Computed values

r2SCAN+rVV10 gives the reaction Nb-O + H2 → Nb-H + H-O of one molecule with one Nb-O bond in non-crystalline Nb2O5 (transition state for attack on a representative 2 Å Nb–O bond, attacked Nb coordinated by 6 O, leaving O by 2 Nb at 163° to that bond) (remark: a learned potential made the glass; reducing the cations instead may be far more favourable; the attacked bond doesn't fully break; a higher saddle may lie on the way) a Bader charge of the attacked Nb of 2.73 e, a Bader charge of the leaving O of -1.20 e, a Bader charge of the molecule's attacking H of -0.39 e and a Bader charge of the transferred H of 0.52 e.

harmonic transition-state theory on rev-vdW-DF2 gives the elementary step CH3CH(CH3)NCCH2* → CH3C(CH3)NCCH2* + H* on the Al/Cu-terminated η2-CuAl(001) surface, with cell axes ordered b < c < a (remark: this method missed its lab check on barriers) a log10 of the forward rate constant in s⁻¹ (200 °C) of 4.7, a log10 of the forward rate constant in s⁻¹ (300 °C) of 6.2, a log10 of the forward rate constant in s⁻¹ (400 °C) of 7.3, a log10 of the backward rate constant in s⁻¹ (300 °C, per site at unit coverages) of 10.3 and a log10 of the reaction probability per collision from the gas (300 °C) of 0.0.

r2SCAN-D4/SMD//B3LYP-D4 predicts that the reaction in which HO2⁻ in water oxidizes the silicon–silicon bond of the Si model cluster SiH(SiH3)2-SiH3 (microsolvated by 2 additional H2O, c(etchant) = 1 mol/L, oxidation in multiple steps) (remark: this method missed its lab check) has a Gibbs energy barrier at 25 °C (largest rise from the reactants or any minimum reached first) of 34.5 kJ/mol and a log10 of the Eyring rate per bond in s⁻¹ (25 °C, 1 mol/L of etchant) of 6.8.

B3LYP-D4/C-PCM gives the intermediate in the aqueous cleavage of the Ge-O bond of Ge(GeH3)3-OGeH3 (a cluster model of germanium's native oxide) by HF with H3O⁺ (3 further explicit waters, etchant at 1 mol/L, its parts already together, associative path; at this point: adduct) a Ge-O distance (bond to the leaving group) of 2.413 Å, a Ge-F distance (new bond) of 1.991 Å and an angle between the new bond and the bond to the leaving group of 179 degrees.

B3LYP-D4/C-PCM predicts that the third transition state in the aqueous cleavage of the Si-Si bond of SiHF2-SiH3 (a cluster model of silicon) by HF2⁻ with NH4⁺ (3 further explicit waters, etchant at 1 mol/L, its parts already together, associative path; at this point: Si-Si breaks) has a Si-Si distance (bond to the leaving group) of 3.123 Å and a magnitude of the imaginary frequency of 119 cm-1.

r2SCAN+rVV10//rev-vdW-DF2 predicts that the reaction Al(CH3)2Cl* → Al(CH3)2* + Cl* on Al/Ni-terminated NiAl(110) precovered with 3.7 (Cp) per nm² (1.64 nm² cell) (remark: the same calculation in rev-vdW-DF2 missed its lab check on clean surfaces' barriers; only an estimate, as no saddle converged) has an activation barrier from the adsorbed reactant of 1.45 eV and an energy of the transition state relative to the gas-phase reactant of 0.64 eV.

r2SCAN+rVV10 gives an isolated manganese adatom supported on monolayer hexagonal BN (remark: this method missed its lab check on barriers; the search for paths was incomplete) a hopping diffusion barrier in the easiest direction of 0.002 eV.

ωB97M-V/SMD//B3LYP-D4 predicts that the aqueous oxidation of the Si-Si bond of Si(OH)3-SiH2PH2 (a cluster model of phosphorus-doped silicon) by peracetic acid (3 further explicit waters, etchant at 1 mol/L, multistep oxidation) (remark: this method missed its lab check) has a Gibbs energy of the reactant complex relative to the separated reactants (25 °C) of 15.6 kJ/mol, a Gibbs energy of the first transition state relative to the separated reactants (Si-O forms and H transfer, 25 °C) of 75.4 kJ/mol, a Gibbs energy of the first intermediate relative to the separated reactants (adduct, 25 °C) of 62.6 kJ/mol, a Gibbs energy of the second intermediate relative to the separated reactants (adduct, 25 °C) of 45.8 kJ/mol, a Gibbs energy of the third transition state relative to the separated reactants (Si-O forms, Si-Si breaks, O-O breaks and H transfer, 25 °C) of 72.7 kJ/mol and a Gibbs energy of the product complex relative to the separated reactants (25 °C) of -537.8 kJ/mol.

r2SCAN on HSE06 geometries predicts that the Hf–vacancy complex (Hf_Ge–Vac_Ge) in alpha-quartz germanium dioxide (P3121) (charge -1, spin 1/2, about C1 symmetry, nucleus: Hf with 6 O at 1.97 to 2.57 Å, part of the defect, 2.57 Å from the atom with the most spin) (remark: the isotropic part lacks core polarization) has an isotropic ¹⁷⁷Hf hyperfine coupling a of -5.48 MHz and an axial ¹⁷⁷Hf hyperfine coupling b (A∥ = a + 2b) of -0.32 MHz.

r2SCAN + T-matrix and Boltzmann transport gives B-site Na in zincblende boron arsenide (1E20 defects/cm3 of charge -2, Na shifted off its lattice site (interstitial-like, adjacent vacancy), phonon scattering by carriers not included) (remark: this method missed its lab check on dopants that give free carriers) a mean phonon-defect scattering rate (1.5 THz) of 1.7 ns⁻¹, a mean phonon-defect scattering rate (2 THz) of 9.0 ns⁻¹, a mean phonon-defect scattering rate (3 THz) of 79 ns⁻¹, a mean phonon-defect scattering rate (4 THz) of 140 ns⁻¹, a mean phonon-defect scattering rate (6 THz) of 100 ns⁻¹ and a mean phonon-defect scattering rate (8 THz) of 99 ns⁻¹.

r2SCAN+rVV10 gives the reaction Zr-O + H2S → Zr-SH + H-O of one molecule with one Zr-O bond in amorphous ZrO2 (at one 2.04 Å bond picked as typical, with the attacked Zr bonded to 6 O, and the leaving O to 3 Zr at angles of 106° and 142° to the bond, with the molecule beside it, before it reacts) (remark: a learned potential made the glass; other bonds change too) a Bader charge of the attacked Zr of 2.63 e, a Bader charge of the leaving O of -1.31 e, a Bader charge of the molecule's S of 0.03 e and a Bader charge of the transferred H of 0.00 e.

RPBE gives MoP (P-6m2) (WC-type structure, in tension along [0001], other stresses relaxed) (remark: the same calculation in r2SCAN missed its lab check; in r2SCAN an instability sets in before the peak) an ideal tensile strength (first peak of the true stress) of 46.9 GPa.

DD-PBE0 on HSE06 geometries gives the B–Zr complex (B_Al–Zr_Al) in wurtzite aluminum nitride (P63mc) (charge -1, spin 1, about Cs symmetry, nucleus: Al with 4 N at 1.87 to 1.90 Å, 5.39 Å from the atom with the most spin, mean of 2 alike) (remark: sensitive to the k-mesh; the isotropic part lacks core polarization) an isotropic ²⁷Al hyperfine coupling a of 9.16 MHz and an axial ²⁷Al hyperfine coupling b (A∥ = a + 2b) of 0.63 MHz.

HISS predicts that an O vacancy near the interface of nitrided SiO2 on 4H-SiC(11-20) (4.6 Å from interface 1 in a-SiO2, coordinated by 2 Si) (remark: one site in one model; the same calculation in HSE06 missed its lab check) has an effective correlation energy U (charge +1) of -2.41 eV.

LAK on r2SCAN geometries gives rutile GeO2 (P42/mnm) doped with Ta on 4.17% of the Ge sites (1.5×10²¹ cm⁻³) (regularly spaced neutral dopants, constrained to the pristine r2SCAN cell, no SO coupling) (remark: not checked against measurements; one dopant per cell can't show mixed charge states) a number of free carriers per dopant in the host's bands of 0.00.

LAK on r2SCAN geometries predicts that an O atom (bonded to 1 In and 2 Ga; 3.18 Å from the defect) at an O vacancy (charge 0; the missing O was bonded to 1 Ga and 2 Zn; nearest metals Zn at 1.6 Å, Ga at 1.6 Å, Zn at 2.1 Å, Zn at 3.3 Å and Ga at 3.3 Å) in a-In–Ga–Zn–O with cation ratio In:Ga:Zn = 1:1:2 (remark: such values missed their lab check; a learned potential made the glass; includes a lasting rearrangement of the glass) has a quadrupole coupling C_Q of ¹⁷O of 5.56 MHz.